compound, case, theory, remark, result
"amorphous multicomponent oxide with In, Ga and Zn cations in a mole ratio of 3:1:1", "O atom (of a hydroxyl; neighbours Zn at 2.02 Å (which has 4 O), In at 2.19 Å (6 O), In at 2.35 Å (6 O); H at 0.990 Å; 0.99 Å from the defect) at interstitial H (charge +1; as a hydroxyl; nearest metals Zn at 2.3 Å, In at 2.6 Å, In at 2.6 Å, In at 2.6 Å and In at 3.0 Å)", r2SCAN meta-GGA, "such values missed their lab check; a learned potential made the glass; the structure isn't a minimum in HSE06; includes a lasting rearrangement of the glass; the sign means little, as η is near 1", quadrupole coupling C_Q of ¹⁷O 4.70 MHz; field-gradient asymmetry η 0.95
amorphous ternary oxide containing indium and zinc in a mole ratio of 1 to 3, "O atom (bonded to 3 In and 1 Zn; 3.13 Å from the defect) at interstitial H (charge -1; as H on metal; nearest metals Zn at 1.7 Å, Zn at 1.8 Å, Zn at 2.4 Å, Zn at 3.0 Å and Zn at 3.3 Å)", r2SCAN meta-GGA, such values missed their lab check; a learned potential made the glass; it may ionize in a larger cell; usually not the lowest form at this charge, quadrupole coupling C_Q of ¹⁷O 2.12 MHz; field-gradient asymmetry η 0.84
"amorphous multicomponent oxide with In, Ga and Zn cations in a mole ratio of 5:1:3", "O atom (bonded to 3 In and 1 Zn; 3.12 Å from the defect) at interstitial H (charge -1; as H on metal; nearest metals Zn at 1.7 Å, In at 1.9 Å, Zn at 2.5 Å, Ga at 2.9 Å and In at 3.2 Å)", LAK on r²SCAN geometries, such values missed their lab check; a learned potential made the glass; usually not the lowest form at this charge, quadrupole coupling C_Q of ¹⁷O 2.48 MHz
"amorphous multicomponent oxide with In, Ga and Zn cations in a mole ratio of 2:1:3", "O atom (bonded to 1 Ga and 2 Zn; 2.60 Å from the defect) at interstitial H (charge +1; as a hydroxyl; nearest metals In at 2.5 Å, In at 2.7 Å, In at 2.8 Å, Zn at 2.9 Å and Zn at 3.1 Å)", LAK on r²SCAN geometries, such values missed their lab check; a learned potential made the glass, quadrupole coupling C_Q of ¹⁷O 3.92 MHz
amorphous In-Ga-Zn oxide (In:Ga:Zn = 3:2:1), "O atom (bonded to 2 In, 1 Ga and 1 Zn; 3.97 Å from the defect) at interstitial H (charge -1; as a hydroxyl; nearest metals Ga at 2.4 Å, In at 2.5 Å, In at 2.8 Å, In at 3.0 Å and In at 3.6 Å)", r2SCAN meta-GGA, "such values missed their lab check; a learned potential made the glass; it may ionize in a larger cell; metals trap two of the electrons, and in HSE06 such forms are almost never as stable as charge +1", quadrupole coupling C_Q of ¹⁷O -3.31 MHz; field-gradient asymmetry η 0.47
"amorphous multicomponent oxide with In, Ga and Zn cations in a mole ratio of 2:1:2", "O atom (bonded to 2 In, 1 Ga and 1 Zn at 1.85 to 2.30 Å), pristine, quenched model 5", r2SCAN meta-GGA, such values missed their lab check; a learned potential made the glass, quadrupole coupling C_Q of ¹⁷O -3.48 MHz; field-gradient asymmetry η 0.59
amorphous ternary oxide containing gallium and zinc in a mole ratio of 1 to 1, "O atom (bonded to 2 Ga and 1 Zn at 1.79 to 2.01 Å), pristine, quenched model 5", HSE06 on r²SCAN geometries, such values missed their lab check; a learned potential made the glass, quadrupole coupling C_Q of ¹⁷O 4.75 MHz
amorphous ternary oxide containing indium and zinc in a mole ratio of 2 to 1, "O atom (bonded to 2 In and 2 Zn at 1.93 to 2.32 Å), pristine, quenched model 7", HSE06 on r²SCAN geometries, such values missed their lab check; a learned potential made the glass, quadrupole coupling C_Q of ¹⁷O -3.61 MHz
amorphous Ga-Zn oxide (Ga:Zn = 5:1), "O atom (bonded to 3 Ga; 3.23 Å from the defect) at interstitial H (charge +1; as a hydroxyl; nearest metals Ga at 2.4 Å, Ga at 2.4 Å, Ga at 2.4 Å, Ga at 2.5 Å and Ga at 2.9 Å)", LAK on r²SCAN geometries, such values missed their lab check; a learned potential made the glass, quadrupole coupling C_Q of ¹⁷O 5.37 MHz
"amorphous multicomponent oxide with In, Ga and Zn cations in a mole ratio of 1:4:1", "O atom (bonded to 1 In and 2 Ga at 1.90 to 2.08 Å), pristine, quenched model 5", HSE06 on r²SCAN geometries, such values missed their lab check; a learned potential made the glass, quadrupole coupling C_Q of ¹⁷O 5.79 MHz
amorphous ternary oxide containing indium and gallium in a mole ratio of 1 to 2, "O atom (bonded to 2 In and 2 Ga at 1.85 to 2.40 Å), pristine, quenched model 8", HSE06 on r²SCAN geometries, "such values missed their lab check; a learned potential made the glass; the sign means little, as η is near 1", quadrupole coupling C_Q of ¹⁷O -4.24 MHz
amorphous ternary oxide containing indium and zinc in a mole ratio of 1 to 5, "O atom (bonded to 1 In and 3 Zn; 3.60 Å from the defect) at interstitial H (charge -1; as H on metal; nearest metals Zn at 1.7 Å, Zn at 1.7 Å, Zn at 2.6 Å, In at 2.6 Å and In at 3.3 Å)", r2SCAN meta-GGA, such values missed their lab check; a learned potential made the glass; usually not the lowest form at this charge, quadrupole coupling C_Q of ¹⁷O 2.65 MHz; field-gradient asymmetry η 0.68
amorphous In-Ga-Zn oxide (In:Ga:Zn = 1:3:6), "O atom (bonded to 2 In and 2 Zn; 2.76 Å from the defect) at interstitial H (charge +1; as a hydroxyl; nearest metals Zn at 2.3 Å, Ga at 2.5 Å, Ga at 2.6 Å, Zn at 2.7 Å and Ga at 3.1 Å)", LAK on r²SCAN geometries, such values missed their lab check; a learned potential made the glass, quadrupole coupling C_Q of ¹⁷O -2.54 MHz
"amorphous multicomponent oxide with In, Ga and Zn cations in a mole ratio of 5:1:6", "O atom (bonded to 1 In, 1 Ga and 1 Zn at 1.82 to 2.10 Å), pristine, quenched model 7", r2SCAN meta-GGA, such values missed their lab check; a learned potential made the glass, quadrupole coupling C_Q of ¹⁷O 4.19 MHz; field-gradient asymmetry η 0.63
amorphous ternary oxide containing indium and gallium in a mole ratio of 1 to 5, "O atom (bonded to 1 In and 2 Ga; 3.62 Å from the defect) at an O vacancy holding two H (charge 0; as two H on metals; the missing O was bonded to 3 Ga; nearest metals Ga at 1.9 Å, Ga at 1.9 Å, Ga at 2.1 Å, Ga at 3.1 Å and Ga at 3.6 Å)", HSE06 on r²SCAN geometries, such values missed their lab check; a learned potential made the glass, quadrupole coupling C_Q of ¹⁷O 6.49 MHz
amorphous ternary oxide containing indium and gallium in a mole ratio of 2 to 1, "O atom (bonded to 4 In at 2.09 to 2.52 Å), pristine, quenched model 3", HSE06 on r²SCAN geometries, such values missed their lab check; a learned potential made the glass, quadrupole coupling C_Q of ¹⁷O 3.49 MHz
amorphous ternary oxide containing indium and zinc in a mole ratio of 5 to 1, "O atom (bonded to 3 In; 3.62 Å from the defect) at interstitial H (charge +1; as a hydroxyl; nearest metals Zn at 2.5 Å, Zn at 2.5 Å, In at 2.7 Å, In at 2.7 Å and In at 2.8 Å)", r2SCAN meta-GGA, such values missed their lab check; a learned potential made the glass, quadrupole coupling C_Q of ¹⁷O 4.43 MHz; field-gradient asymmetry η 0.79
amorphous ternary oxide containing gallium and zinc in a mole ratio of 1 to 2, "O atom (bonded to 1 Ga and 3 Zn; 3.09 Å from the defect) at an O vacancy holding two H (charge 0; as two H on metals; the missing O was bonded to 1 Ga and 3 Zn; nearest metals Ga at 1.7 Å, Zn at 2.2 Å, Zn at 2.4 Å, Zn at 2.5 Å and Zn at 3.3 Å)", LAK on r²SCAN geometries, such values missed their lab check; a learned potential made the glass; includes a lasting rearrangement of the glass, quadrupole coupling C_Q of ¹⁷O -2.14 MHz
amorphous Ga2O3, "O atom (bonded to 3 Ga at 1.85 to 1.95 Å) (the 3rd highest in coupling of 3 such), pristine, quenched model 6", r2SCAN meta-GGA, such values missed their lab check; a learned potential made the glass, quadrupole coupling C_Q of ¹⁷O 2.26 MHz; field-gradient asymmetry η 0.39
"amorphous multicomponent oxide with In, Ga and Zn cations in a mole ratio of 2:3:1", "O atom (bonded to 1 In, 2 Ga and 1 Zn; 2.96 Å from the defect) at an O vacancy (charge 0; the missing O was bonded to 1 In and 2 Ga; nearest metals Ga at 1.7 Å, Ga at 1.8 Å, In at 2.6 Å, In at 3.2 Å and Zn at 3.5 Å)", LAK on r²SCAN geometries, such values missed their lab check; a learned potential made the glass, quadrupole coupling C_Q of ¹⁷O 2.89 MHz
non-crystalline InGaZnO4 formed by cooling at 3 kelvin per picosecond, "O atom (bonded to 1 In, 1 Ga and 1 Zn; 2.80 Å from the defect) at an O vacancy with one H 2.4 Å away (charge -1; as H on metal; the missing O was bonded to 2 Ga and 1 Zn; the metals nearest to the vacant site are Zn at 1.4 Å, Ga at 1.4 Å, Ga at 2.0 Å, Zn at 3.4 Å and Zn at 3.7 Å)", LAK on r²SCAN geometries, "such values missed their lab check; a learned potential made the glass; it may ionize in a larger cell; metals trap two of the electrons, and in HSE06 such forms are almost never as stable as charge +1", quadrupole coupling C_Q of ¹⁷O 5.06 MHz
amorphous ternary oxide containing gallium and zinc in a mole ratio of 2 to 1, "O atom (bonded to 1 Ga and 3 Zn; 2.80 Å from the defect) at an O vacancy holding one H (charge +1; as H on metal; the missing O was bonded to 2 Ga and 2 Zn; nearest metals Ga at 2.2 Å, Zn at 2.4 Å, Ga at 2.4 Å, Zn at 2.6 Å and Ga at 3.5 Å)", LAK on r²SCAN geometries, such values missed their lab check; a learned potential made the glass, quadrupole coupling C_Q of ¹⁷O -2.19 MHz
"amorphous multicomponent oxide with In, Ga and Zn cations in a mole ratio of 1:1:2", "O atom (bonded to 1 In, 1 Ga and 1 Zn; to 1 In, 1 Ga and 2 Zn without the defect; 3.33 Å from the defect) at interstitial H (charge -1; as H on metal; nearest metals Zn at 1.6 Å, Ga at 1.8 Å, Zn at 2.9 Å, Ga at 3.0 Å and Ga at 3.3 Å)", HSE06 on r²SCAN geometries, such values missed their lab check; a learned potential made the glass; usually not the lowest form at this charge; includes a lasting rearrangement of the glass, quadrupole coupling C_Q of ¹⁷O 4.73 MHz
"amorphous multicomponent oxide with In, Ga and Zn cations in a mole ratio of 2:1:1", "O atom (bonded to 4 In; 2.60 Å from the defect) at interstitial H (charge +1; as a hydroxyl; nearest metals In at 2.5 Å, In at 2.5 Å, Ga at 2.5 Å, Ga at 2.5 Å and In at 2.9 Å)", LAK on r²SCAN geometries, such values missed their lab check; a learned potential made the glass, quadrupole coupling C_Q of ¹⁷O 3.08 MHz
amorphous In-Ga oxide (In:Ga = 1:1), "O atom (neighbours Ga at 1.86 Å (which has 4 O), In at 2.19 Å (5 O), In at 2.21 Å (6 O), In at 2.45 Å (6 O); 2.72 Å from the defect) at interstitial H (charge -1; as H on metal; nearest metals In at 1.8 Å, In at 2.1 Å, In at 3.1 Å, Ga at 3.3 Å and Ga at 3.3 Å)", LAK on r²SCAN geometries, such values missed their lab check; a learned potential made the glass; usually not the lowest form at this charge; includes a lasting rearrangement of the glass, quadrupole coupling C_Q of ¹⁷O -3.68 MHz; field-gradient asymmetry η 0.47
amorphous In-Zn oxide (In:Zn = 1:2), "O atom (bonded to 1 In and 3 Zn; to 2 In and 2 Zn without the defect; 3.45 Å from the defect) at an O vacancy (charge +2; the missing O was bonded to 1 In and 3 Zn; nearest metals Zn at 1.6 Å, Zn at 2.2 Å, Zn at 2.2 Å, In at 3.2 Å and In at 3.3 Å)", LAK on r²SCAN geometries, such values missed their lab check; a learned potential made the glass; includes a lasting rearrangement of the glass, quadrupole coupling C_Q of ¹⁷O 4.26 MHz
amorphous In-Ga oxide (In:Ga = 3:1), "O atom (bonded to 3 In and 1 Ga; 2.76 Å from the defect) at an O vacancy (charge 0; the missing O was bonded to 2 In and 2 Ga; nearest metals Ga at 1.5 Å, Ga at 1.7 Å, In at 2.5 Å, In at 2.7 Å and In at 3.6 Å)", r2SCAN meta-GGA, such values missed their lab check; a learned potential made the glass, quadrupole coupling C_Q of ¹⁷O 1.55 MHz; field-gradient asymmetry η 0.86